Simulation summary

The copper–nitrogen complex (Cu_i–N_O) in α-Al2O3 (R-3c, rhombohedral) (charge -1, spin 1/2, about C1 symmetry, nucleus: O with 3 Al at 1.82 to 1.88 Å and 1 Cu at 2.01 Å, 2.53 Å from the atom with the most spin) was studied in PBEsol on HSE06 geometries (remark: this charge is never the stable one), where its Fermi contact hyperfine coupling a_iso of ¹⁷O equals -146 MHz, its uniaxial hyperfine constant b of the oxygen-17 nucleus (A∥ = a + 2b) equals -15.9 MHz, its nuclear quadrupole coupling constant of ¹⁷O equals 1.35 MHz and its N↑ − N↓ in the atom's Voronoi cell equals 0.110 electrons.